First-principles data

With scalar-relativistic CCSD(T), we obtain for the arsenic–technetium neutral-atom pair in isolation (lowest-energy state found, zero impact parameter, as a function of c.m. collision energy) (remark: not checked against measurements; less sure, as one determinant describes the pair poorly) a distance of closest approach at 100 eV of 1.107 Å.
With scalar-relativistic PBE0, we obtain for an isolated pair of neutral Si and I atoms (lowest electronic state found, head-on collision, by centre-of-mass energy) (remark: not checked against measurements) a distance of closest approach at 1 eV of 1.865 Å, a distance of closest approach at 3 eV of 1.788 Å, a distance of closest approach at 10 eV of 1.622 Å, a distance of closest approach at 30 eV of 1.391 Å, a distance of closest approach at 100 eV of 1.075 Å and a distance of closest approach at 300 eV of 0.807 Å.
Calculations on an isolated pair of neutral Na and Tl atoms (lowest electronic state found, head-on collision, by centre-of-mass energy) with scalar-relativistic PBE0 (remark: not checked against measurements) yield a distance of closest approach at 300 eV of 0.785 Å, a distance of closest approach at 1000 eV of 0.551 Å and a distance of closest approach at 3000 eV of 0.3786 Å.
With scalar-relativistic Hartree-Fock, we obtain for the technetium–gold neutral-atom pair in isolation (lowest-energy state found, zero impact parameter, as a function of c.m. collision energy) (remark: not checked against measurements) a distance of closest approach at 1000 eV of 0.737 Å and a distance of closest approach at 3000 eV of 0.539 Å.
With scalar-relativistic CCSD(T), we obtain for the phosphorus–tantalum neutral-atom pair in isolation (lowest-energy state found, zero impact parameter, as a function of c.m. collision energy) (remark: not checked against measurements; lacks spin-orbit coupling, which matters here; less sure, as one determinant describes the pair poorly) a distance of closest approach at 100 eV of 1.043 Å.
Calculations on an isolated pair of neutral Ne and Ti atoms (lowest electronic state found, head-on collision, by centre-of-mass energy) with scalar-relativistic PBE0 (remark: not checked against measurements) yield a distance of closest approach at 1 eV of 1.914 Å, a distance of closest approach at 3 eV of 1.626 Å, a distance of closest approach at 10 eV of 1.355 Å, a distance of closest approach at 30 eV of 1.103 Å, a distance of closest approach at 100 eV of 0.808 Å and a distance of closest approach at 300 eV of 0.588 Å.
With scalar-relativistic r2SCAN, we obtain for the phosphorus–barium neutral-atom pair in isolation (lowest-energy state found, zero impact parameter, as a function of c.m. collision energy) (remark: not checked against measurements) a distance of closest approach at 1000 eV of 0.575 Å and a distance of closest approach at 3000 eV of 0.3869 Å.
With scalar-relativistic PBE0, we obtain for the titanium–arsenic neutral-atom pair in isolation (lowest-energy state found, zero impact parameter, as a function of c.m. collision energy) (remark: not checked against measurements) a distance of closest approach at 1 eV of 1.763 Å, a distance of closest approach at 3 eV of 1.682 Å, a distance of closest approach at 10 eV of 1.510 Å, a distance of closest approach at 30 eV of 1.285 Å, a distance of closest approach at 100 eV of 1.017 Å and a distance of closest approach at 300 eV of 0.771 Å.